First-principles data

Au2In3Sb (No. 115), Ga substituting for Au, 1/8 substitution by r²SCAN => substitution energy 0.91 eV